Calculated properties

When an O atom (bonded to 1 Ga and 2 Zn; 3.05 Å from the defect) at an O vacancy with one H 4.0 Å away (charge -1; as H on metal; the missing O was bonded to 2 Ga and 2 Zn; the metals nearest to the vacant site are Ga at 1.3 Å, Zn at 1.8 Å, Zn at 2.1 Å, Zn at 3.2 Å and Zn at 3.4 Å) in non-crystalline Ga-Zn oxide of metal composition Ga:Zn = 1:1 is calculated with HSE06 on r2SCAN geometries (remark: such values missed their lab check; a learned potential made the glass; metals trap two of the electrons), the ¹⁷O quadrupolar coupling constant C_Q is 4.88 MHz.